First-principles data

r2SCAN meta-GGA gives tetragonal ZnBeS$_{2}$ (space group I$\bar{4}$2d) an E$_{f}$ of -1.09 eV/atom.
r2SCAN+rVV10 predicts that monoclinic PbSn$_{9}$O$_{20}$ (space group P2/m) has a magnetic moment per atom of 0.00 Bohr magnetons per atom.
r2SCAN meta-GGA gives β-Mn-type Mo$_{3}$Al$_{2}$C a modulus of rigidity (G) of 91 GPa and a Young's modulus of 240 GPa.
r2SCAN meta-GGA predicts that tetragonal TaMo$_{7}$Ge$_{4}$Si$_{12}$ (space group P4/mmm) has a crystal density of 7.37 g cm⁻³, a ΔE vs. competing phases of 38 meV/atom, a cohesive energy of 5.32 eV/atom and a Fermi-level density of states of 0.11 per eV per atom.
r2SCAN meta-GGA predicts that rhombohedral Hf$_{7}$B$_{10}$N$_{2}$ (space group R$\bar{3}$m) has a crystal density of 11.81 g cm⁻³, a ΔE vs. competing phases of 10 meV/atom, a cohesive energy of 7.34 eV/atom and a Fermi-level density of states of 0.12 per eV per atom.
r2SCAN+rVV10 gives monoclinic Cs$_{7}$SbTe$_{2}$ (space group P2$_{1}$/m) a magnetic moment per atom of 0.00 Bohr magnetons per atom.
r2SCAN meta-GGA predicts that tetragonal Zn$_{2}$NiO$_{4}$ (space group P4$_{1}$22) has a modulus of rigidity (G) of 70 GPa and a Young's modulus of 188 GPa.
r2SCAN meta-GGA predicts that Pd4S (space group P-421c) has a crystal density of 10.20 g cm⁻³, a ΔE vs. competing phases of -2 meV/atom, a cohesive energy of 4.09 eV/atom and a Fermi-level density of states of 0.49 per eV per atom. As measured, it has a density of 10.27 g/cm³ (single crystal, 298 K).
r2SCAN+rVV10 predicts that trigonal Y$_{3}$Bi$_{2}$Se (space group P$\bar{3}$m1) has a crystal density of 7.39 g cm⁻³, a ΔE vs. competing phases of 18 meV/atom, a cohesive energy of 4.89 eV/atom and a Fermi-level density of states of 0.28 per eV per atom.
r2SCAN meta-GGA gives Pt2RhSi (space group Cmcm) a crystal density of 14.42 g cm⁻³, a cohesive energy of 5.95 eV/atom and a Fermi-level density of states of 0.50 per eV per atom.
r2SCAN meta-GGA predicts that a (1$\bar{1}$1)-oriented triclinic Na$_{8}$Al$_{6}$HSi$_{6}$O$_{26}$F surface (space group P1) (remark: may be polar) has a γ$_{surf}$ of 1.16 J m-2.
r2SCAN+rVV10 gives tetragonal Th$_{2}$O$_{3}$Te (space group P4/nmm) a crystal density of 9.36 g cm⁻³ and a cohesive energy of 7.54 eV/atom.
r2SCAN meta-GGA predicts that triclinic LaMoO$_{5}$ (space group P$\bar{1}$) has a modulus of rigidity (G) of 36 GPa and a Young's modulus of 95 GPa.
r2SCAN meta-GGA gives triclinic Ba$_{2}$(SO$_{4}$)$_{2}$·H$_{2}$O (space group P1) a magnetic moment per atom of 0.00 Bohr magnetons per atom.
r2SCAN meta-GGA predicts that orthorhombic NdTaO$_{4}$ (space group I222) (remark: 4f levels left out) has a calculated minimum direct band gap of 4.94 eV.
r2SCAN+rVV10 gives a (11$\bar{2}$0)-oriented hexagonal MoTeSe surface (space group P6$_{3}$mc) a γ$_{surf}$ of 1.09 J m-2.
r2SCAN meta-GGA predicts that a (0001)-oriented trigonal Cs$_{2}$Pd$_{9}$Pt$_{4}$Rh$_{2}$Te$_{30}$ surface (space group P$\bar{3}$1m) has an adsorption energy of OH calculated with the r²SCAN functional of 0.48 eV, an adsorption energy of OOH calculated with the r²SCAN functional of 3.51 eV and a r2SCAN adsorption energy difference (OH minus OOH) of -3.03 eV.
GW (G0W0@r2SCAN) predicts that trigonal ordered ZnSe$_{0.25}$S$_{0.75}$ (space group P3m1) (start: r²SCAN) has a calculated band gap E$_{g}$ of 3.20 eV.
r2SCAN+U+rVV10 predicts that Ba8Ti6O19(O2) (space group P4/nmm) has an elongation of the crystal's equilibrium form of 1, a Wulff area ratio A$_{hkl}$/A$_{total}$ for the dominant form of 57 % and a weighted surface energy γ̄ (Wulff shape) of 0.83 J m-2.
r2SCAN+rVV10 gives triclinic Sn$_{3}$O$_{4}$F$_{4}$ (space group P$\bar{1}$) a crystal density of 5.94 g cm⁻³ and a cohesive energy of 4.55 eV/atom.
r2SCAN meta-GGA predicts that trigonal RuPt$_{8}$ (space group P$\bar{3}$1m) has a crystal density of 20.13 g cm⁻³, a ΔE vs. competing phases of 11 meV/atom, a cohesive energy of 5.75 eV/atom and a Fermi-level density of states of 1.13 per eV per atom.
r2SCAN+rVV10 predicts that Pb3SnTe4 (space group Pm-3m) (remark: without spin-orbit coupling) has a calculated band gap E$_{g}$ of 0.20 eV.
r2SCAN+rVV10 gives tetragonal LiTcO$_{2}$F$_{4}$ (space group P$\bar{4}$2$_{1}$m) a mean atomic volume of 11.6 Å3/atom.
r2SCAN+U predicts that a (01$\bar{1}$2)-oriented 3R-CuCrO$_{2}$ surface has an ionization potential of 4.57 eV.